Simulation summary

| Formula | Space group | Case | Method | Calculated E<sub>gap</sub> [eV] |
|---|---|---|---|---|
| W<sub>2</sub>SeS<sub>2</sub>Te | No. 8 | under uniaxial strain of -0.5% in the [001] direction | LDA | 0.57 |
| chalcopyrite MgGeAs<sub>2</sub> | - | - | LAK | 1.55 |
| intermetallic YTi<sub>2</sub>Rh<sub>3</sub> | No. 123 | - | HISS+SOC | 0.00 |
| AgCuZnSiSe<sub>4</sub> | No. 82 | - | r²SCAN | 0.72 |
| Ge<sub>2</sub>PtS<sub>2</sub>Te | No. 156 | - | HSE06 | 0.00 |
| Ga<sub>4</sub>N<sub>3</sub>P | No. 215 | cell parameters taken from Al<sub>4</sub>N<sub>3</sub>P | r²SCANh | 0.75 |
| VAs4 | C2/c | - | LDA | 0.00 |
| C<sub>2</sub>F<sub>6</sub>S | No. 11 | under 4 GPa | DD-r²SCANH | 9.48 |